Relaxed structures from a DFT study of these cases:
- a 2-atom In cluster on W(110), with half a layer of O in threefold hollows (2×1)
- a single In adatom on W(110), with half a layer of O in threefold hollows (2×1)
- a 3-atom In cluster on W(110), with half a layer of O in threefold hollows (2×1)
- a 4-atom In cluster on W(110), with half a layer of O in threefold hollows (2×1)
- a 5-atom In cluster on W(110), with half a layer of O in threefold hollows (2×1)
- a 6-atom In cluster on W(110), with half a layer of O in threefold hollows (2×1)

They can include metastable forms and reference structures, such as a clean host or a free molecule. Learned potentials proposed many of the starting structures, and made any amorphous part.

A slab (InO8W64), relaxed in r2SCAN+rVV10 with the first 32 atoms held:
73
Lattice="10.9511 0 0 -3.6504 10.3248 0 0 0 26.4" pbc="T T F"
W 0.913 1.291 2
W 3.65 1.291 2
W 6.388 1.291 2
W 9.126 1.291 2
W 0 3.872 2
W 2.738 3.872 2
W 5.476 3.872 2
W 8.213 3.872 2
W -0.913 6.453 2
W 1.825 6.453 2
W 4.563 6.453 2
W 7.301 6.453 2
W -1.825 9.034 2
W 0.913 9.034 2
W 3.65 9.034 2
W 6.388 9.034 2
W 0 0 4.235
W 2.738 0 4.235
W 5.476 0 4.235
W 8.213 0 4.235
W -0.913 2.581 4.235
W 1.825 2.581 4.235
W 4.563 2.581 4.235
W 7.301 2.581 4.235
W -1.825 5.162 4.235
W 0.913 5.162 4.235
W 3.65 5.162 4.235
W 6.388 5.162 4.235
W -2.738 7.744 4.235
W 0 7.744 4.235
W 2.738 7.744 4.235
W 5.476 7.744 4.235
W 0.906 1.301 6.496
W 3.633 1.305 6.46
W 6.376 1.301 6.495
W 9.108 1.304 6.459
W -0.01 3.883 6.501
W 2.719 3.884 6.462
W 5.464 3.881 6.497
W 8.196 3.885 6.46
W -0.924 6.465 6.504
W 1.807 6.466 6.465
W 4.55 6.459 6.491
W 7.287 6.466 6.463
W -1.833 9.045 6.502
W 0.896 9.046 6.461
W 3.634 9.039 6.493
W 6.372 9.046 6.463
W 5.386 0.087 8.662
W 10.843 0.092 8.68
W 1.837 2.557 8.714
W 7.314 2.555 8.713
W 4.463 2.662 8.666
W 9.94 2.673 8.663
W 0.926 5.14 8.719
W 6.406 5.131 8.714
W 3.552 5.247 8.663
W 9.024 5.25 8.665
W 0.015 7.724 8.717
W 5.48 7.696 8.692
W 2.646 7.848 8.663
W 8.1 7.837 8.696
W -0.903 10.303 8.713
W 4.569 10.308 8.7
O 1.36 0.913 9.876
O 6.819 0.912 9.864
O 0.419 3.494 9.858
O 5.891 3.484 9.854
O 4.982 6.038 9.859
O -0.492 6.075 9.859
O 4.131 8.634 9.91
O -1.382 8.654 9.874
In 6.274 9.243 11.301

A slab (InO8W64), relaxed in r2SCAN+rVV10 with the first 32 atoms held:
73
Lattice="10.9511 0 0 -3.6504 10.3248 0 0 0 26.4" pbc="T T F"
W 0.913 1.291 2
W 3.65 1.291 2
W 6.388 1.291 2
W 9.126 1.291 2
W 0 3.872 2
W 2.738 3.872 2
W 5.476 3.872 2
W 8.213 3.872 2
W -0.913 6.453 2
W 1.825 6.453 2
W 4.563 6.453 2
W 7.301 6.453 2
W -1.825 9.034 2
W 0.913 9.034 2
W 3.65 9.034 2
W 6.388 9.034 2
W 0 0 4.235
W 2.738 0 4.235
W 5.476 0 4.235
W 8.213 0 4.235
W -0.913 2.581 4.235
W 1.825 2.581 4.235
W 4.563 2.581 4.235
W 7.301 2.581 4.235
W -1.825 5.162 4.235
W 0.913 5.162 4.235
W 3.65 5.162 4.235
W 6.388 5.162 4.235
W -2.738 7.744 4.235
W 0 7.744 4.235
W 2.738 7.744 4.235
W 5.476 7.744 4.235
W 0.901 1.301 6.495
W 3.633 1.304 6.458
W 6.383 1.301 6.497
W 9.109 1.305 6.46
W -0.01 3.88 6.497
W 2.721 3.885 6.46
W 5.467 3.882 6.5
W 8.195 3.884 6.462
W -0.924 6.459 6.491
W 1.812 6.466 6.463
W 4.553 6.464 6.504
W 7.284 6.466 6.465
W -1.841 9.039 6.493
W 0.897 9.047 6.463
W 3.643 9.044 6.502
W 6.371 9.046 6.461
W 5.367 0.091 8.682
W 10.862 0.085 8.663
W 1.838 2.553 8.713
W 7.313 2.556 8.714
W 4.465 2.67 8.662
W 9.938 2.662 8.665
W 0.93 5.13 8.714
W 6.402 5.139 8.719
W 3.549 5.25 8.664
W 9.028 5.246 8.663
W 0.005 7.696 8.692
W 5.49 7.723 8.716
W 2.626 7.836 8.696
W 8.121 7.849 8.662
W -0.907 10.307 8.699
W 4.573 10.303 8.713
O 1.344 0.912 9.864
O 6.835 0.913 9.876
O 0.417 3.483 9.854
O 5.895 3.493 9.858
O -0.493 6.039 9.859
O 4.984 6.075 9.859
O -1.342 8.633 9.912
O 4.093 8.653 9.874
In 0.776 9.248 11.304

A slab (InO8W64), relaxed in RPBE with the first 32 atoms held:
73
Lattice="10.9511 0 0 -3.6504 10.3248 0 0 0 26.4" pbc="T T F"
W 0.913 1.291 2
W 3.65 1.291 2
W 6.388 1.291 2
W 9.126 1.291 2
W 0 3.872 2
W 2.738 3.872 2
W 5.476 3.872 2
W 8.213 3.872 2
W -0.913 6.453 2
W 1.825 6.453 2
W 4.563 6.453 2
W 7.301 6.453 2
W -1.825 9.034 2
W 0.913 9.034 2
W 3.65 9.034 2
W 6.388 9.034 2
W 0 0 4.235
W 2.738 0 4.235
W 5.476 0 4.235
W 8.213 0 4.235
W -0.913 2.581 4.235
W 1.825 2.581 4.235
W 4.563 2.581 4.235
W 7.301 2.581 4.235
W -1.825 5.162 4.235
W 0.913 5.162 4.235
W 3.65 5.162 4.235
W 6.388 5.162 4.235
W -2.738 7.744 4.235
W 0 7.744 4.235
W 2.738 7.744 4.235
W 5.476 7.744 4.235
W 0.906 1.3 6.543
W 3.631 1.306 6.505
W 6.376 1.3 6.543
W 9.107 1.304 6.505
W -0.01 3.88 6.547
W 2.718 3.885 6.506
W 5.464 3.881 6.545
W 8.194 3.886 6.505
W 1.806 6.465 6.507
W 4.551 6.46 6.54
W 7.284 6.468 6.508
W -1.834 9.043 6.549
W 0.894 9.047 6.505
W 3.635 9.04 6.539
W 6.37 9.047 6.509
W -0.924 6.463 6.55
W 5.378 0.093 8.747
W 4.456 2.669 8.75
W 9.933 2.674 8.749
W 3.547 5.254 8.747
W 9.019 5.254 8.749
W 2.639 7.849 8.745
W 10.838 0.092 8.767
W 1.823 2.562 8.8
W 7.3 2.563 8.799
W 0.914 5.147 8.804
W 6.391 5.143 8.801
W 0.003 7.731 8.802
W 5.471 7.714 8.788
W 8.1 7.841 8.778
W -0.915 10.312 8.8
W 4.561 10.313 8.793
O 1.356 0.917 10.009
O 6.813 0.917 9.992
O 0.415 3.498 9.986
O 5.889 3.492 9.983
O -0.494 6.078 9.986
O 4.978 6.051 9.991
O 4.107 8.64 10.031
O -1.384 8.659 10.003
In 6.328 9.299 11.581

A slab (InO8W64), relaxed in PBEsol with the first 32 atoms held:
73
Lattice="10.9511 0 0 -3.6504 10.3248 0 0 0 26.4" pbc="T T F"
W 0.913 1.291 2
W 3.65 1.291 2
W 6.388 1.291 2
W 9.126 1.291 2
W 0 3.872 2
W 2.738 3.872 2
W 5.476 3.872 2
W 8.213 3.872 2
W -0.913 6.453 2
W 1.825 6.453 2
W 4.563 6.453 2
W 7.301 6.453 2
W -1.825 9.034 2
W 0.913 9.034 2
W 3.65 9.034 2
W 6.388 9.034 2
W 0 0 4.235
W 2.738 0 4.235
W 5.476 0 4.235
W 8.213 0 4.235
W -0.913 2.581 4.235
W 1.825 2.581 4.235
W 4.563 2.581 4.235
W 7.301 2.581 4.235
W -1.825 5.162 4.235
W 0.913 5.162 4.235
W 3.65 5.162 4.235
W 6.388 5.162 4.235
W -2.738 7.744 4.235
W 0 7.744 4.235
W 2.738 7.744 4.235
W 5.476 7.744 4.235
W 3.632 1.306 6.449
W 9.107 1.305 6.449
W 8.195 3.886 6.449
W 0.895 9.047 6.449
W 0.906 1.301 6.481
W 6.376 1.301 6.481
W -0.012 3.882 6.485
W 2.718 3.885 6.451
W 5.463 3.881 6.482
W -0.925 6.465 6.489
W 1.807 6.467 6.453
W 4.549 6.46 6.476
W 7.285 6.467 6.453
W -1.834 9.045 6.487
W 3.633 9.039 6.479
W 6.37 9.048 6.452
W 5.385 0.095 8.64
W 4.464 2.669 8.643
W 9.941 2.68 8.643
W 3.552 5.254 8.638
W 9.025 5.257 8.644
W 2.645 7.854 8.642
W 10.847 0.1 8.658
W 1.827 2.56 8.686
W 7.304 2.557 8.686
W 0.915 5.143 8.69
W 6.395 5.135 8.688
W 0.005 7.726 8.689
W 5.471 7.701 8.671
W 8.103 7.846 8.675
W -0.91 10.306 8.686
W 4.561 10.309 8.681
O 6.822 0.913 9.842
O 0.427 3.496 9.836
O 5.897 3.486 9.832
O 4.986 6.041 9.837
O -0.485 6.077 9.837
O 1.368 0.916 9.853
O 4.122 8.634 9.889
O -1.374 8.656 9.853
In 6.305 9.242 11.251

A slab (In2O8W64), relaxed in r2SCAN+rVV10 with the first 32 atoms held:
74
Lattice="10.9511 0 0 -3.6504 10.3248 0 0 0 26.4" pbc="T T F"
W 0.913 1.291 2
W 3.65 1.291 2
W 6.388 1.291 2
W 9.126 1.291 2
W 0 3.872 2
W 2.738 3.872 2
W 5.476 3.872 2
W 8.213 3.872 2
W -0.913 6.453 2
W 1.825 6.453 2
W 4.563 6.453 2
W 7.301 6.453 2
W -1.825 9.034 2
W 0.913 9.034 2
W 3.65 9.034 2
W 6.388 9.034 2
W 0 0 4.235
W 2.738 0 4.235
W 5.476 0 4.235
W 8.213 0 4.235
W -0.913 2.581 4.235
W 1.825 2.581 4.235
W 4.563 2.581 4.235
W 7.301 2.581 4.235
W -1.825 5.162 4.235
W 0.913 5.162 4.235
W 3.65 5.162 4.235
W 6.388 5.162 4.235
W -2.738 7.744 4.235
W 0 7.744 4.235
W 2.738 7.744 4.235
W 5.476 7.744 4.235
W 0.9 1.297 6.494
W 3.632 1.307 6.458
W 6.381 1.309 6.5
W 9.107 1.306 6.458
W -0.011 3.88 6.493
W 2.72 3.885 6.458
W 5.474 3.888 6.489
W 8.195 3.887 6.46
W -0.926 6.457 6.486
W 1.813 6.468 6.464
W 4.551 6.47 6.504
W 7.283 6.47 6.462
W -1.84 9.038 6.487
W 0.898 9.047 6.462
W 3.638 9.049 6.512
W 6.371 9.05 6.464
W 5.362 0.1 8.682
W 10.86 0.097 8.659
W 1.834 2.557 8.706
W 7.307 2.555 8.717
W 4.457 2.689 8.668
W 9.945 2.66 8.663
W 0.926 5.125 8.713
W 6.394 5.135 8.712
W 9.023 5.244 8.659
W 3.549 5.251 8.663
W 0 7.69 8.686
W 5.484 7.72 8.721
W 2.621 7.841 8.707
W 8.116 7.836 8.664
W -0.915 10.278 8.691
W 4.569 10.303 8.717
O 1.382 0.88 9.907
O 6.846 0.908 9.89
O 0.42 3.482 9.862
O 5.929 3.497 9.878
O -0.503 6.025 9.857
O 4.979 6.073 9.862
O -1.366 8.609 9.903
O 4.103 8.653 9.887
In 3.57 1.597 11.291
In 0.914 8.951 11.283

A slab (In2O8W64), relaxed in r2SCAN+rVV10 with the first 32 atoms held:
74
Lattice="10.9511 0 0 -3.6504 10.3248 0 0 0 26.4" pbc="T T F"
W 0.913 1.291 2
W 3.65 1.291 2
W 6.388 1.291 2
W 9.126 1.291 2
W 0 3.872 2
W 2.738 3.872 2
W 5.476 3.872 2
W 8.213 3.872 2
W -0.913 6.453 2
W 1.825 6.453 2
W 4.563 6.453 2
W 7.301 6.453 2
W -1.825 9.034 2
W 0.913 9.034 2
W 3.65 9.034 2
W 6.388 9.034 2
W 0 0 4.235
W 2.738 0 4.235
W 5.476 0 4.235
W 8.213 0 4.235
W -0.913 2.581 4.235
W 1.825 2.581 4.235
W 4.563 2.581 4.235
W 7.301 2.581 4.235
W -1.825 5.162 4.235
W 0.913 5.162 4.235
W 3.65 5.162 4.235
W 6.388 5.162 4.235
W -2.738 7.744 4.235
W 0 7.744 4.235
W 2.738 7.744 4.235
W 5.476 7.744 4.235
W 0.911 1.306 6.489
W 3.631 1.305 6.459
W 6.378 1.299 6.491
W 9.109 1.303 6.457
W -0.011 3.889 6.501
W 2.72 3.887 6.462
W 5.462 3.876 6.484
W 8.2 3.886 6.463
W -0.925 6.468 6.51
W 1.809 6.468 6.464
W 4.549 6.456 6.485
W 7.286 6.465 6.461
W 0.894 9.049 6.458
W 3.639 9.039 6.492
W 6.37 9.049 6.457
W -1.832 9.053 6.499
W 5.385 0.078 8.661
W 10.848 0.108 8.67
W 7.313 2.546 8.709
W 1.832 2.557 8.71
W 4.461 2.664 8.657
W 9.938 2.669 8.661
W 0.921 5.14 8.717
W 6.39 5.111 8.685
W 3.554 5.257 8.663
W 9.011 5.259 8.704
W 0.008 7.724 8.715
W 5.476 7.699 8.689
W 2.649 7.84 8.659
W 8.1 7.843 8.682
W -0.903 10.303 8.716
W 4.573 10.303 8.701
O 1.366 0.916 9.876
O 6.813 0.901 9.859
O 5.886 3.445 9.855
O 0.416 3.493 9.859
O 5.022 6.027 9.905
O -0.461 6.072 9.882
O 4.124 8.626 9.907
O -1.369 8.653 9.885
In 7.26 6.386 11.29
In 6.267 9.361 11.298

A slab (In2O8W64), relaxed in RPBE with the first 32 atoms held:
74
Lattice="10.9511 0 0 -3.6504 10.3248 0 0 0 26.4" pbc="T T F"
W 0.913 1.291 2
W 3.65 1.291 2
W 6.388 1.291 2
W 9.126 1.291 2
W 0 3.872 2
W 2.738 3.872 2
W 5.476 3.872 2
W 8.213 3.872 2
W -0.913 6.453 2
W 1.825 6.453 2
W 4.563 6.453 2
W 7.301 6.453 2
W -1.825 9.034 2
W 0.913 9.034 2
W 3.65 9.034 2
W 6.388 9.034 2
W 0 0 4.235
W 2.738 0 4.235
W 5.476 0 4.235
W 8.213 0 4.235
W -0.913 2.581 4.235
W 1.825 2.581 4.235
W 4.563 2.581 4.235
W 7.301 2.581 4.235
W -1.825 5.162 4.235
W 0.913 5.162 4.235
W 3.65 5.162 4.235
W 6.388 5.162 4.235
W -2.738 7.744 4.235
W 0 7.744 4.235
W 2.738 7.744 4.235
W 5.476 7.744 4.235
W 0.909 1.301 6.538
W 3.631 1.305 6.503
W 6.377 1.298 6.541
W 9.108 1.304 6.505
W 2.719 3.886 6.506
W 5.463 3.876 6.535
W 8.198 3.887 6.51
W 1.807 6.467 6.507
W 4.549 6.457 6.536
W 7.285 6.467 6.512
W -1.832 9.048 6.548
W 0.893 9.05 6.503
W 3.639 9.039 6.54
W 6.37 9.047 6.508
W -0.012 3.884 6.551
W -0.924 6.465 6.557
W 5.379 0.086 8.746
W 4.458 2.67 8.745
W 3.549 5.259 8.747
W 2.643 7.845 8.741
W 10.845 0.105 8.756
W 1.823 2.561 8.797
W 7.302 2.555 8.799
W 9.933 2.673 8.751
W 0.912 5.146 8.805
W 6.381 5.126 8.782
W 9.009 5.26 8.788
W 0 7.729 8.8
W 5.472 7.712 8.798
W 8.1 7.841 8.781
W -0.914 10.308 8.802
W 4.566 10.307 8.793
O 1.365 0.919 10.011
O 6.812 0.906 9.99
O 0.42 3.495 9.991
O 5.884 3.454 9.989
O 5.005 6.033 10.028
O -0.456 6.08 10.014
O 4.102 8.631 10.032
O -1.363 8.661 10.019
In 7.39 6.344 11.542
In 6.28 9.486 11.564

A slab (In2O8W64), relaxed in PBEsol with the first 32 atoms held:
74
Lattice="10.9511 0 0 -3.6504 10.3248 0 0 0 26.4" pbc="T T F"
W 0.913 1.291 2
W 3.65 1.291 2
W 6.388 1.291 2
W 9.126 1.291 2
W 0 3.872 2
W 2.738 3.872 2
W 5.476 3.872 2
W 8.213 3.872 2
W -0.913 6.453 2
W 1.825 6.453 2
W 4.563 6.453 2
W 7.301 6.453 2
W -1.825 9.034 2
W 0.913 9.034 2
W 3.65 9.034 2
W 6.388 9.034 2
W 0 0 4.235
W 2.738 0 4.235
W 5.476 0 4.235
W 8.213 0 4.235
W -0.913 2.581 4.235
W 1.825 2.581 4.235
W 4.563 2.581 4.235
W 7.301 2.581 4.235
W -1.825 5.162 4.235
W 0.913 5.162 4.235
W 3.65 5.162 4.235
W 6.388 5.162 4.235
W -2.738 7.744 4.235
W 0 7.744 4.235
W 2.738 7.744 4.235
W 5.476 7.744 4.235
W 3.632 1.304 6.449
W 0.894 9.049 6.448
W 0.909 1.304 6.477
W 6.377 1.298 6.481
W 9.108 1.305 6.451
W -0.014 3.887 6.491
W 2.72 3.887 6.451
W 5.461 3.874 6.472
W 8.199 3.887 6.455
W -0.926 6.465 6.499
W 1.809 6.469 6.453
W 4.548 6.455 6.474
W 7.285 6.466 6.453
W 3.639 9.04 6.482
W 6.37 9.049 6.451
W -1.833 9.051 6.487
W 5.385 0.087 8.641
W 4.464 2.669 8.636
W 9.941 2.679 8.647
W 3.555 5.261 8.643
W 2.648 7.846 8.639
W 10.853 0.115 8.654
W 7.309 2.548 8.688
W 1.826 2.556 8.683
W 0.917 5.141 8.693
W 6.38 5.112 8.666
W 9.015 5.266 8.689
W 0.004 7.723 8.69
W 5.468 7.699 8.672
W 8.108 7.849 8.666
W -0.911 10.302 8.69
W 4.567 10.301 8.685
O 6.818 0.903 9.84
O 5.895 3.446 9.838
O 0.434 3.494 9.841
O 1.379 0.921 9.859
O 5.016 6.03 9.886
O -0.449 6.075 9.864
O 4.118 8.625 9.888
O -1.354 8.658 9.866
In 7.294 6.39 11.238
In 6.292 9.361 11.257

A slab (In3O8W64), relaxed in r2SCAN+rVV10 with the first 32 atoms held:
75
Lattice="10.9511 0 0 -3.6504 10.3248 0 0 0 26.4" pbc="T T F"
W 0.913 1.291 2
W 3.65 1.291 2
W 6.388 1.291 2
W 9.126 1.291 2
W 0 3.872 2
W 2.738 3.872 2
W 5.476 3.872 2
W 8.213 3.872 2
W -0.913 6.453 2
W 1.825 6.453 2
W 4.563 6.453 2
W 7.301 6.453 2
W -1.825 9.034 2
W 0.913 9.034 2
W 3.65 9.034 2
W 6.388 9.034 2
W 0 0 4.235
W 2.738 0 4.235
W 5.476 0 4.235
W 8.213 0 4.235
W -0.913 2.581 4.235
W 1.825 2.581 4.235
W 4.563 2.581 4.235
W 7.301 2.581 4.235
W -1.825 5.162 4.235
W 0.913 5.162 4.235
W 3.65 5.162 4.235
W 6.388 5.162 4.235
W -2.738 7.744 4.235
W 0 7.744 4.235
W 2.738 7.744 4.235
W 5.476 7.744 4.235
W 0.902 1.294 6.482
W 3.638 1.306 6.461
W 6.385 1.313 6.493
W 9.11 1.307 6.461
W -0.012 3.872 6.482
W 2.725 3.887 6.461
W 5.462 3.89 6.51
W 8.199 3.889 6.464
W -0.925 6.457 6.486
W 1.809 6.468 6.457
W 4.556 6.474 6.503
W 7.284 6.47 6.464
W -1.834 9.039 6.492
W 0.896 9.048 6.46
W 6.369 9.049 6.46
W 3.646 9.055 6.497
W 5.373 0.106 8.669
W 10.857 0.077 8.655
W 1.821 2.528 8.684
W 7.307 2.552 8.713
W 4.453 2.676 8.7
W 9.943 2.67 8.665
W 0.91 5.111 8.683
W 6.395 5.138 8.721
W 9.033 5.25 8.661
W 3.534 5.276 8.681
W 0 7.699 8.686
W 5.48 7.717 8.717
W 2.631 7.849 8.688
W 8.121 7.831 8.663
W -0.902 10.3 8.704
W 4.569 10.297 8.715
O 1.333 0.861 9.867
O 6.846 0.915 9.883
O 0.445 3.439 9.899
O 5.929 3.487 9.886
O -0.449 6.028 9.908
O 5.033 6.066 9.897
O -1.362 8.617 9.899
O 4.116 8.659 9.894
In 2.803 3.656 11.307
In 1.768 6.52 11.268
In 0.806 9.419 11.321

A slab (In3O8W64), relaxed in r2SCAN+rVV10 with the first 32 atoms held:
75
Lattice="10.9511 0 0 -3.6504 10.3248 0 0 0 26.4" pbc="T T F"
W 0.913 1.291 2
W 3.65 1.291 2
W 6.388 1.291 2
W 9.126 1.291 2
W 0 3.872 2
W 2.738 3.872 2
W 5.476 3.872 2
W 8.213 3.872 2
W -0.913 6.453 2
W 1.825 6.453 2
W 4.563 6.453 2
W 7.301 6.453 2
W -1.825 9.034 2
W 0.913 9.034 2
W 3.65 9.034 2
W 6.388 9.034 2
W 0 0 4.235
W 2.738 0 4.235
W 5.476 0 4.235
W 8.213 0 4.235
W -0.913 2.581 4.235
W 1.825 2.581 4.235
W 4.563 2.581 4.235
W 7.301 2.581 4.235
W -1.825 5.162 4.235
W 0.913 5.162 4.235
W 3.65 5.162 4.235
W 6.388 5.162 4.235
W -2.738 7.744 4.235
W 0 7.744 4.235
W 2.738 7.744 4.235
W 5.476 7.744 4.235
W 0.9 1.307 6.514
W 3.636 1.308 6.465
W 6.377 1.291 6.485
W 9.114 1.306 6.462
W -0.007 3.891 6.507
W 2.722 3.888 6.465
W 5.463 3.875 6.489
W 8.199 3.887 6.459
W -0.917 6.473 6.501
W 1.808 6.467 6.461
W 4.553 6.457 6.494
W 7.286 6.468 6.461
W 3.639 9.037 6.485
W 6.377 9.05 6.463
W -1.83 9.056 6.498
W 0.897 9.051 6.464
W 5.38 0.09 8.667
W 10.84 0.094 8.705
W 7.3 2.53 8.685
W 1.836 2.553 8.724
W 4.473 2.669 8.664
W 9.927 2.69 8.686
W 0.92 5.134 8.719
W 6.392 5.119 8.69
W 3.561 5.252 8.665
W 9.021 5.263 8.691
W 0.006 7.712 8.717
W 5.488 7.719 8.703
W 2.645 7.82 8.658
W 8.111 7.844 8.673
W -0.903 10.292 8.717
W 4.559 10.27 8.685
O 1.371 0.906 9.888
O 6.839 0.86 9.903
O 5.943 3.446 9.914
O 0.471 3.486 9.898
O 5.031 6.035 9.91
O -0.447 6.076 9.895
O 4.072 8.608 9.868
O -1.37 8.657 9.885
In 9.165 1.098 11.305
In 8.109 3.965 11.281
In 7.086 6.865 11.342

A slab (In3O8W64), relaxed in r2SCAN+rVV10 with the first 32 atoms held:
75
Lattice="10.9511 0 0 -3.6504 10.3248 0 0 0 26.4" pbc="T T F"
W 0.913 1.291 2
W 3.65 1.291 2
W 6.388 1.291 2
W 9.126 1.291 2
W 0 3.872 2
W 2.738 3.872 2
W 5.476 3.872 2
W 8.213 3.872 2
W -0.913 6.453 2
W 1.825 6.453 2
W 4.563 6.453 2
W 7.301 6.453 2
W -1.825 9.034 2
W 0.913 9.034 2
W 3.65 9.034 2
W 6.388 9.034 2
W 0 0 4.235
W 2.738 0 4.235
W 5.476 0 4.235
W 8.213 0 4.235
W -0.913 2.581 4.235
W 1.825 2.581 4.235
W 4.563 2.581 4.235
W 7.301 2.581 4.235
W -1.825 5.162 4.235
W 0.913 5.162 4.235
W 3.65 5.162 4.235
W 6.388 5.162 4.235
W -2.738 7.744 4.235
W 0 7.744 4.235
W 2.738 7.744 4.235
W 5.476 7.744 4.235
W 0.903 1.305 6.513
W 3.634 1.305 6.465
W 6.377 1.292 6.488
W 9.115 1.304 6.465
W -0.006 3.893 6.503
W 2.72 3.887 6.461
W 5.462 3.875 6.492
W 8.194 3.886 6.458
W -0.908 6.473 6.484
W 1.809 6.468 6.458
W 4.554 6.459 6.495
W 7.285 6.466 6.461
W 3.638 9.034 6.484
W 6.376 9.048 6.466
W -1.839 9.052 6.507
W 0.896 9.053 6.46
W 5.382 0.087 8.659
W 10.836 0.092 8.72
W 7.293 2.526 8.686
W 1.836 2.555 8.719
W 4.474 2.682 8.662
W 9.929 2.699 8.688
W 0.916 5.136 8.716
W 6.407 5.138 8.716
W 3.566 5.239 8.667
W 9.029 5.264 8.665
W 0.003 7.709 8.706
W 5.489 7.701 8.716
W 2.637 7.825 8.652
W 8.113 7.838 8.669
W -0.902 10.301 8.721
W 4.555 10.263 8.687
O 1.383 0.902 9.899
O 6.843 0.863 9.902
O 5.949 3.448 9.925
O 0.485 3.491 9.906
O -0.447 6.079 9.89
O 4.99 6.055 9.872
O 4.066 8.59 9.865
O -1.402 8.652 9.864
In 9.286 1.12 11.16
In 8.058 4.237 11.19
In 9.379 2.932 13.614

A slab (In3O8W64), relaxed in RPBE with the first 32 atoms held:
75
Lattice="10.9511 0 0 -3.6504 10.3248 0 0 0 26.4" pbc="T T F"
W 0.913 1.291 2
W 3.65 1.291 2
W 6.388 1.291 2
W 9.126 1.291 2
W 0 3.872 2
W 2.738 3.872 2
W 5.476 3.872 2
W 8.213 3.872 2
W -0.913 6.453 2
W 1.825 6.453 2
W 4.563 6.453 2
W 7.301 6.453 2
W -1.825 9.034 2
W 0.913 9.034 2
W 3.65 9.034 2
W 6.388 9.034 2
W 0 0 4.235
W 2.738 0 4.235
W 5.476 0 4.235
W 8.213 0 4.235
W -0.913 2.581 4.235
W 1.825 2.581 4.235
W 4.563 2.581 4.235
W 7.301 2.581 4.235
W -1.825 5.162 4.235
W 0.913 5.162 4.235
W 3.65 5.162 4.235
W 6.388 5.162 4.235
W -2.738 7.744 4.235
W 0 7.744 4.235
W 2.738 7.744 4.235
W 5.476 7.744 4.235
W 3.633 1.307 6.506
W 6.377 1.293 6.534
W 9.111 1.306 6.512
W 2.72 3.887 6.506
W 5.465 3.875 6.537
W 8.197 3.886 6.512
W -0.918 6.467 6.548
W 1.805 6.468 6.501
W 4.554 6.456 6.537
W 7.284 6.465 6.509
W -1.831 9.05 6.542
W 0.895 9.05 6.505
W 3.639 9.037 6.531
W 6.374 9.049 6.508
W 0.9 1.304 6.559
W -0.008 3.887 6.554
W 5.372 0.095 8.747
W 4.465 2.674 8.743
W 3.553 5.258 8.741
W 2.64 7.829 8.74
W 10.837 0.092 8.786
W 7.295 2.545 8.793
W 1.824 2.559 8.806
W 9.924 2.683 8.781
W 0.912 5.141 8.803
W 6.386 5.132 8.798
W 9.018 5.261 8.781
W -0.003 7.721 8.801
W 5.476 7.722 8.791
W 8.106 7.843 8.755
W -0.916 10.298 8.8
W 4.552 10.285 8.78
O 1.368 0.912 10.016
O 6.819 0.862 10.027
O 5.917 3.449 10.039
O 0.471 3.495 10.026
O 5.006 6.042 10.031
O -0.446 6.081 10.022
O 4.065 8.614 9.997
O -1.37 8.658 10.015
In 8.148 4.01 11.535
In 9.235 1.002 11.583
In 7.084 7.047 11.618

A slab (In3O8W64), relaxed in PBEsol with the first 32 atoms held:
75
Lattice="10.9511 0 0 -3.6504 10.3248 0 0 0 26.4" pbc="T T F"
W 0.913 1.291 2
W 3.65 1.291 2
W 6.388 1.291 2
W 9.126 1.291 2
W 0 3.872 2
W 2.738 3.872 2
W 5.476 3.872 2
W 8.213 3.872 2
W -0.913 6.453 2
W 1.825 6.453 2
W 4.563 6.453 2
W 7.301 6.453 2
W -1.825 9.034 2
W 0.913 9.034 2
W 3.65 9.034 2
W 6.388 9.034 2
W 0 0 4.235
W 2.738 0 4.235
W 5.476 0 4.235
W 8.213 0 4.235
W -0.913 2.581 4.235
W 1.825 2.581 4.235
W 4.563 2.581 4.235
W 7.301 2.581 4.235
W -1.825 5.162 4.235
W 0.913 5.162 4.235
W 3.65 5.162 4.235
W 6.388 5.162 4.235
W -2.738 7.744 4.235
W 0 7.744 4.235
W 2.738 7.744 4.235
W 5.476 7.744 4.235
W 8.198 3.888 6.45
W 1.807 6.468 6.449
W 0.898 1.308 6.499
W 3.635 1.308 6.453
W 6.376 1.292 6.471
W 9.113 1.306 6.452
W -0.008 3.891 6.492
W 2.721 3.889 6.453
W 5.463 3.876 6.475
W -0.918 6.473 6.486
W 4.553 6.458 6.48
W 7.285 6.468 6.451
W 3.638 9.037 6.469
W -1.831 9.056 6.482
W 0.896 9.051 6.451
W 6.376 9.051 6.452
W 5.379 0.097 8.643
W 4.473 2.675 8.639
W 3.561 5.258 8.641
W 2.646 7.827 8.634
W 10.842 0.103 8.684
W 7.291 2.533 8.664
W 1.827 2.557 8.695
W 9.929 2.699 8.666
W 0.912 5.138 8.69
W 6.383 5.122 8.668
W 9.023 5.272 8.672
W -0.002 7.717 8.688
W 5.479 7.722 8.679
W 8.114 7.854 8.652
W -0.912 10.296 8.688
W 4.549 10.273 8.66
O 4.076 8.609 9.846
O 1.378 0.908 9.864
O 6.837 0.86 9.88
O 5.938 3.449 9.889
O 0.48 3.49 9.872
O 5.029 6.039 9.886
O -0.438 6.08 9.868
O -1.36 8.659 9.862
In 9.177 1.102 11.268
In 8.121 3.968 11.252
In 7.107 6.87 11.304
